Calculated properties

When the reaction Br(g) → Br(surface) on (010)-oriented NiSi (Pnma axes, b shortest) with 0.9 bromine atoms per square nanometer adsorbed on its previously bare surface (1.13 nm² surface cell) is calculated with RPBE//r2SCAN+rVV10 (remark: not checked against measurements; the starting surface has a lower form), the mean reaction energy between zero coverage and this coverage is -2.81 eV.

We ran r2SCAN+rVV10 on the reaction O(surface) + 1/2 S2(g) → S(surface) + 1/2 O2(g) on initially bare bixbyite In2O3(111), after replacing 10.1 O per nm² by S (1.78 nm² surface cell) (remark: not checked against measurements; a rebuilt layer, which a real surface needn't reach) and found that its mean reaction energy between zero coverage and this coverage is 1.08 eV.

When the reaction Br(g) → Br(surface) on initially clean Ag(100) after adsorption of 12.0 Br atoms per nm² (1.33 nm² surface cell) is calculated with RPBE//r2SCAN+rVV10 (remark: r2SCAN+rVV10 missed its lab check; a rebuilt layer, which a real surface needn't reach), the mean reaction energy between zero coverage and this coverage is -1.95 eV.

We ran HSE06//r2SCAN+rVV10 on the reaction HCl(g) → HCl(surface, split or whole) on HCl-covered hydroxylated monoclinic HfO2(-111) (terminal OH 2.3 nm⁻², bridging OH 2.3 nm⁻², HCl 1.5 nm⁻²) (1.31 nm² surface cell) (remark: not checked against measurements) and found that its mean reaction energy between zero coverage and this coverage is -1.63 eV and its mean energy of reaction for raising the coverage from 0.8 per nm² to this value is -1.58 eV.